Compound  Space group  System  Functional  Result
ScHf2CN2  No. 129  (001) surface plane  the study of adsorption in HSE06 (starting from r2SCAN's structures)  E_ads(H) from HSE06 -0.08 eV
lanthanum cerium nitride (La6Ce3N10)  No. 12  -  r²SCAN  formation energy from the elements -1.51 eV/atom
Fe2Ga intermetallic  No. 62  -  r²SCAN  formation energy from the elements -0.11 eV/atom
Zr3Ru3SiP2  No. 189  (20-21) surface plane  r²SCAN  E_vac − E_F 4.01 eV
marcasite-type RuAs2  Pnnm  elements: metals  r²SCAN  lowest antisite pair formation energy 5.72 eV
NaIrBi intermetallic  No. 139  -  r2SCAN+rVV10  net spin moment 0.00 μB per atom
Sc4Ru3In intermetallic  No. 123  (100) surface plane  r²SCAN  E_surf 1.59 J m-2
barium lanthanum palladium telluride (Ba2La12PdTe13)  No. 148  (3-1-24) surface plane  RPBE  ΔE_H (RPBE) -0.49 eV
IrTe2  P-3m1  -  rev-vdW-DF2  net spin moment 0.00 μB per atom
zinc platinum telluride (Zn15PtTe16)  No. 121  (110) surface plane  the study of adsorption in HSE06+D4 (starting from r2SCAN+rVV10's structures)  HSE06+D4 adsorption energy of hydrogen -0.25 eV
PbHf2Ge9O24  No. 162  -  r²SCAN  formation energy from the elements -2.04 eV/atom
hafnium zirconium carbide (HfZrC)  No. 74  neutral vacant C site  r²SCAN  change in total cell magnetization due to one vacancy 0.00 μB